Calculated properties

Within HSE06@PBE, RbCsCl8 in Pc is found to have a computed lowest direct bandgap of 3.853 eV.

Within PET-MAD-S 1.6 (machine-learned potential), WRbN2F in P4/mmm is found to have an average volume per atom of 13.6 Å3/atom.

Within PBE, CdCrSTe in P3m1 is found to have a density of states N(E) averaged over approximately E_F ± 0.2 eV of 0.556 states/eV per atom, an average Fermi velocity of 3.456 10⁵ m/s, a spin polarization near the Fermi level of 0.59 % and a maximum local spin moment of 2.980 μB.

Al2GaInN4 in Cm (ε = +2.4% along [010], all other strain components zero) was studied in PBEsol (remark: without LO-TO splitting), where its top zone-centre optical mode equals 698 cm^-1.

Within PET-MAD-S 1.6 (machine-learned potential), ZrCaSb2Si2 in Imm2 is found to have an average volume per atom of 24.0 Å3/atom.

Ga2TeSe in P-6m2 was studied in PBE+D3(BJ), where its lowest q = 0 optical phonon frequency ν_opt (minus sign if imaginary) equals 18.83 cm^-1.

ScTaO4 in P-4m2 was studied in rSCAN (remark: doubtful: it includes the strain energy of another functional's geometry), where its ΔH_f equals -3.38 eV atom⁻¹.

Within TPSS, Ag2CuIn in P4/mmm is found to have a density of states N(E) averaged over approximately E_F ± 0.2 eV of 0.284 states/eV per atom and an average Fermi velocity of 11.66 10⁵ m/s.